DFT results

Formula, Space group, System, Theory, Remark, Result
Ca2SnSe4 (calcium tin selenide), Pbam, "(010) facet, 5.8 Å film", TASK, -, calculated Eg^dir 1.800 eV
Rb2PtTe2 (rubidium platinum telluride), C2/m, "point defect Fe_Pt, 1 in 7", optB88-vdW, -, net spin magnetization integrated over the cell 2 μB; largest on-site spin moment 2.064 μB
PuO (plutonium oxide), R-3m, "neutral point defect V_Pu, 28-atom cell, Pu-rich", DFT-r2SCAN, doubtful, E_form 2.77 eV
inverse Heusler Mn2CoGe, F-43m, "(110) surface, 4.0 Å film", DFT-PBEsol, "doubtful: the run may have ended in a false, metastable or unconverged electronic or spin state", near-EF spin polarization -33.72 %
Hf2V3Rh, R-3m, "neutral Rh-on-V antisite, 24-atom cell", rev-vdW-DF2, -, electronic density of states near the Fermi level (within about 0.4 eV) 0.930 states/eV per atom
Sr2Mg2Sb3 (strontium magnesium antimonide), P-1, "neutral point defect V_Sb (3-fold site), 28-atom cell, from the pure elements", DFT-HSE06, doubtful: it includes the strain energy of another functional's geometry, E_form 3.04 eV
CuV2O6 (copper vanadium oxide), P-1, "(110) facet, 9.6 Å film", WC, -, magnetic moment per atom 0.11 μ_B/atom
Fe-Co compound FeCo3, Pm-3m, -, DFT-HSE06, doubtful: it includes the strain energy of another functional's geometry, "mixing enthalpy (reference states: Fe and Co, both in space group Fm-3m) -499.4 meV atom⁻¹"
HgZnSe2 (mercury zinc selenide), Cm, "(010) facet, 6.2 Å film", DFT-HSE06, -, average distance from each atom to its closest neighbor 2.476 Å; film thickness (nucleus to nucleus) 4.626 Å; shortest interatomic distance d_min 2.401 Å
Ca-Ga compound CaGa4, I4/mmm, "point defect Na_Ca, 1 in 9", r²SCAN+SOC, doubtful: it includes the strain energy of another functional's geometry, energy of substitution 1.16 eV
YbAu2Si2 (ytterbium gold silicide), -, "(100)-oriented film, about 11 Å thick", SCAN+rVV10, -, work function Φ 4.61 eV
Sc6As3PS2, C2/m, "neutral point defect S_As (site 1 of 2), 36-atom cell, from the pure elements", DFT-r2SCAN, -, E_form -1.11 eV
Co5GeSi4, P4/m, "(110) facet, 13.6 Å film", BEEF-vdW, -, work function Φ 4.82 eV
PtTiNb2S8 (platinum titanium niobium sulfide), P3m1, "neutral point defect Pt_S (site 2 of 8), 36-atom cell", DFT-r2SCAN, -, electronic density of states near the Fermi level (within about 0.4 eV) 0.389 states/eV per atom
Sr2ZnNAs, P21/m, -, HSE12s, -, calculated bandgap energy 1.55 eV
NpSe3 (neptunium selenide), P21/m, "two-dimensional (2D) nanosheet, 2 layers", HSE06+D3(BJ), doubtful, calculated bandgap energy 0.90 eV
Na3Ca3AlAs4 (sodium calcium aluminum arsenide), P63mc, "point defect Si_As (4-fold site), 1 in 16", DFT-r2SCAN, "doubtful: the moment doesn't fit the electron count, so bands are partly filled on this k-mesh", net spin magnetization integrated over the cell 0.889 μB; largest on-site spin moment 0.223 μB
FeRu2Co5Ni2, Cm, -, DFT-PBEsol, -, atomic volume 11.0 Å^3/atom
MnNi3TeSe3, R3m, -, PBEsol+DMFT, -, largest local d moment surviving at long times in the paramagnet 0.391 μB; maximum instantaneous local moment of a d shell 2.179 μB; quasiparticle mass enhancement 1.376
Ni5Ga6, Immm, -, GAM, -, calculated bandgap energy 0.00 eV
HfPt3S8 (hafnium platinum sulfide), C2/m, "two-dimensional (2D) nanosheet, 2 layers", rVV10, -, ionization energy 6.11 eV
LiZn2AlO4, I-42m, "neutral Li-on-Al antisite, 40-atom cell", DFT-PBEsol, -, net spin magnetization integrated over the cell 1.994 μB; largest on-site spin moment 0.239 μB
Ti-Cu-Ga compound Ti6CuGa2, P-62m, -, r²SCAN+SOC, -, electronic density of states near the Fermi level (within about 0.4 eV) 1.051 states/eV per atom
LiLuTe2 (lithium lutetium telluride), P-3m1, "(11-20) facet, 4.2 Å film", HSEsol, -, electron affinity 3.70 eV
MgHg3ZnTe5 (magnesium mercury zinc telluride), R3m, -, MS-B86bl, -, calculated bandgap energy 0.00 eV
Ti8C3N2, C2/m, "(110) surface, 15.4 Å film", r²SCAN+D3(BJ)-ATM, -, E_surf 2.81 J/m2
Mo-Al compound MoAl12, Im-3, "point defect Ti_Al, 8.33% Ti", DFT-HSE06, -, electronic density of states near the Fermi level (within about 0.4 eV) 0.369 states/eV per atom
Hf2TaIr, P4/mmm, "Pt substituting for Ir, 1 in 8", DFT-PBEsol, -, energy of substitution -0.31 eV
Y-Au-Al compound Y4Au3Al, Pmm2, "point defect In_Au (site 1 of 3), 1 in 12", DFT (LDA), -, electronic density of states near the Fermi level (within about 0.4 eV) 0.872 states/eV per atom
CuH3NCl, I213, "neutral point defect V_H, 48-atom cell", DFT-PBEsol, -, net spin magnetization integrated over the cell 1 μB; largest on-site spin moment 0.352 μB
Sb2Se2Te, R3m, "point defect Br_Se (6-fold site), 1 in 14", PBEsol+D3, -, calculated energy gap between occupied and unoccupied states 0.000 eV
K2CdGeSe2S2, C2, -, DFT-HSE06, -, calculated bandgap energy 3.35 eV